First-principles data

r2SCAN gives α-alane (AlH3) (-2.25% biaxial strain in the (10-10) plane, other dimensions held) a strain energy Es of 3.689 meV per atom and a mean in-plane stress (negative in compression) of -3.181 GPa. CHGNet 0.3.0 (machine-learned potential) predicts that tetragonal Co2SrP2 (space group I4/mmm) (+1.6% uniaxial strain along [001]) has a strain energy Es of 0.504 meV per atom and an axial stress under uniaxial loading (tensile positive) of 0.475 GPa. PET-OMat-S (machine-learned potential) predicts that HfTaNbN3 (space group Imm2) (+3.6% uniaxial strain along [001], other dimensions held) has a strain energy Es of 16.56 meV per atom and an axial stress under uniaxial loading (tensile positive) of 12.41 GPa. PET-OMAD-S (machine-learned potential) predicts that trigonal Nb3TiHf2N6 (space group P3m1) (+3% uniaxial strain along [11-20]) has a strain energy Es of 8.777 meV per atom and an axial stress under uniaxial loading (tensile positive) of 8.473 GPa. Tersoff (force field) gives tetragonal Si3C (space group P-4m2) (+2.4% biaxial strain in the (001) plane) a strain energy Es of 11.84 meV per atom and a mean in-plane stress (negative in compression) of 5.442 GPa. SevenNet-l3i5 (machine-learned potential) gives orthorhombic NbTaV4Ti2Si8 (space group Amm2) (-2.4% uniaxial strain along [100]) (remark: doubtful: it relaxed to a cell whose proportions differ from the given one's by over 8%) a strain energy Es of 6.271 meV per atom and an axial stress under uniaxial loading (tensile positive) of -5.708 GPa. LDA predicts that tetragonal YSiGeNbS8 (space group I-4m2) (-3% biaxial strain in the (001) plane) has a strain energy Es of 20.11 meV per atom and a mean in-plane stress (negative in compression) of -5.331 GPa. PET-OMAD-S (machine-learned potential) predicts that monoclinic Si2GeO6 (space group C2) (-1.5% uniaxial strain along [100]) has a strain energy Es of 0.564 meV per atom and an axial stress under uniaxial loading (tensile positive) of -0.910 GPa.